- α-cristobalite SiO2(101) with 4.9 single silanols per nm², etch step (*O)3HfF + HCl(g) → (*O)2HfClF···*OH (HCl adding across the Hf-O back bond; Hf in place of the reacting Si atom), 1.63 nm² cell: r²SCAN+rVV10 (remark: so low a frequency is only rough) lower bound on the transition state's imaginary frequency 179 cm-1
- Si(100)-(2×1), with one H on each dimer atom, etch step (*Si)2(*SiH)GeF + HF(g) + H2O(g) → (*Si)2GeF2 + *SiH2 + H2O(g) (HF breaking the Ge-Si dimer bond, with H2O as the proton's relay; Ge in place of the reacting Si atom), 1.18 nm² cell: r²SCAN+rVV10 lower bound on the transition state's imaginary frequency 195 cm-1
- amorphous WO3 with 4.1 OH per nm² (a model of tungsten's native oxide), reaction O-H* + MoF6 → O-MoF5* + HF, 1.46 nm² cell: r²SCAN+rVV10 (remark: one patch of a glass that a learned potential made) lower bound on the transition state's imaginary frequency 259 cm-1
- NH2/H-terminated AlN(10-10), with one NH2 per surface Al and one H per surface N, reaction N-AlEt2* + NH3 + NH3 → N-AlEt(NH2)* + C2H6 + NH3 (co-reactant's ligand exchange; following N-H* + AlEt3 → N-AlEt2* + C2H6; the grafted Al is bonded to one N and one NH2 of the surface), lateral cell area of 0.93 nm²: r²SCAN+rVV10 lower bound on the transition state's imaginary frequency 684 cm-1
- β-phase Si3N4 (0001) surface functionalized with NH2 at 6.0 groups/nm² and NH at 6.0 groups/nm², etch step (*N)2(*NH)ZrF + HF(g) → (*N)2ZrF2···*NH2 (HF adding across the Zr-N back bond (to *NH); Zr in place of the reacting Si atom; the site also has a dative bond to *NH), 1.50 nm² slab model: r²SCAN+rVV10 (remark: so low a frequency is only rough) lower bound on the transition state's imaginary frequency 89 cm-1
- 4H-SiC(0001), with one H on each top Si atom, etch step (*C)3SiH + HF(g) + HF(g) → (*C)3SiF + HF(g) + H2(g) (HF replacing H, with a second HF as the proton's relay), 0.98 nm² cell: r²SCAN+rVV10 (remark: on the hexagonally stacked one of this polytype's two terraces) lower bound on the transition state's imaginary frequency 842 cm-1
- (100)-oriented Si0.5Ge0.5 with a 2×1 surface whose dimer atoms each carry one Cl, etch step (*Ge)(*Si)(*SiCl)GeCl + Cl2(g) → (*Si)(*SiCl)GeCl2 + *GeCl (Cl2 breaking the Ge-Ge back bond), at the Ge that starts bonded to Cl at 2.16, Si at 2.40, Si at 2.47 and Ge at 2.44 Å, whose 2.44 Å bond breaks, 1.22 nm² cell: r²SCAN+rVV10 (remark: one random arrangement of the alloy; so low a frequency is only rough) lower bound on the transition state's imaginary frequency 129 cm-1
- bare Cu(111) slab, reaction CoCp2 → Co(C5H5)* + C5H5* (CoCp2 = bis(cyclopentadienyl)cobalt), slab cell with a surface area of 0.88 nm²: r²SCAN+rVV10 (remark: an unconfirmed saddle) lower bound on the transition state's imaginary frequency 31 cm-1